{"compound": "Li2Na2SeTe", "space_group": "P4mm", "method": "DFT (PBEsol)", "remark": "doubtful", "hole effective mass m_h* harmonically averaged over directions [mₑ]": 0.552}